compound; space group; system; functional; remark; result
Nb2V10Au3Hg; Pmmm; (101) surface; PBEsol; -; work function 4.35 eV
B6As; R-3m; -; r2SCAN; -; ΔEf -0.21 eV/atom
Zn3Mn5O8; P63mc; -; r2SCAN+U; -; calculated bandgap energy 0.88 eV
Cu2Be2O5; P21; -; r2SCAN; -; ΔEf -1.56 eV/atom
Cs6CdBr6Cl2; Fm-3m; (511) surface; r2SCAN+rVV10; -; surface energy σ 0.20 J/m²
Ag4CoS3; Pc; -; r2SCAN+rVV10; -; volume per atom 17.8 Å³ per atom
ZrTiCr2Ge2; P-62m; (10-12) surface; r2SCAN; -; surface energy σ 1.97 J/m²
Ni16O15(OH)2; P-1; -; r2SCAN+U+rVV10; -; bulk modulus B 197 GPa
Sr3Y2P4; C2/m; -; r2SCAN; -; volume per atom 27.7 Å³ per atom
PdB; P-3m1; -; r2SCAN; -; calculated bandgap energy 0.00 eV
NdInVN3; Imm2; -; r2SCAN; 4f moments left out; net magnetic moment μ 0.00 μ_B/atom
SrSn2; P-3m1; -; r2SCAN; -; "mass density 5.43 g cm⁻³; energy above the convex hull of competing phases 12 meV atom⁻¹; E_coh 3.36 eV/atom; density of states at the Fermi energy 0.09 per eV per atom"